DFT results

clean β2(2×4)-reconstructed InAs(001), neutral Ga atom on In's site, periodic surface cell, 2.96 nm² / RPBE//r2SCAN+rVV10 (remark: r2SCAN+rVV10 missed its lab check) / E_seg (layer 6 → layer 2, fourfold site), negative if favorable: 0.16 eV / segregation energy from the sixth atomic layer to the second atomic layer (a threefold site), negative if favourable: 0.09 eV / segregation energy to the 4th atomic layer from the 6th (negative = energetically favored): -0.03 eV
clean β2(2×4)-reconstructed GaAs(001), neutral Ge atom on Ga's site, periodic surface cell, 2.55 nm² / HSE06-D3(BJ)//r2SCAN+rVV10 (remark: r2SCAN+rVV10 missed its lab check; includes a rearrangement of the surface) / E_seg (layer 6 → layer 2, fourfold site), negative if favorable: -0.43 eV / segregation energy to the 4th atomic layer from the 6th (negative = energetically favored): -0.30 eV